DFT results

Formula; Space group; System; observed; Method; Density of electronic states g(E) within roughly 0.2 eV on either side of the Fermi level [states/eV per atom]; Largest local magnetic moment (spin contribution) [μ_B]
LaO3V; No. 74; in the LaCrO3 lattice; unstrained LaO3V (phase not stated): ordered moment = 1.3 μB (for V, C-type antiferromagnetic phase, approximate); DFT (PBEsol); 0.721; 1.055